PbLu15W7TcO48 (P1) by r²SCANh → theoretical density 9.57 g/cc
TlErZnS3 (R3m) by r²SCAN+rVV10 → ΔHf -1.45 eV atom⁻¹